When solute Ni atoms in orthorhombic TiSi (titanium monosilicide) (Pnma, orthorhombic) (rich limits from the elemental reference phases or the onset of spontaneous vacancy formation, neglecting secondary compound phases) is calculated with r2SCAN (remark: this method missed its lab check), the equilibrium Ea for Ti-vacancy-assisted diffusion from the ground-state site, Ti-rich is 9.49 eV and the equilibrium activation energy Q for diffusion via Ti vacancies in the Si-rich limit, measured from its lowest-energy site is 4.66 eV. When solute K atoms in cubic RuTi (Pm-3m, cubic) (rich limits from the elemental reference phases or the onset of spontaneous vacancy formation, neglecting secondary compound phases) is calculated with r2SCAN (remark: this method missed its lab check; may not be converged with the cell's size; this route is in doubt), the equilibrium activation energy Q for diffusion via Ti vacancies in the Ru-rich limit, measured from its lowest-energy site is 4.64 eV and the equilibrium Ea for Ti-vacancy-assisted diffusion from the ground-state site, Ti-rich is 7.05 eV.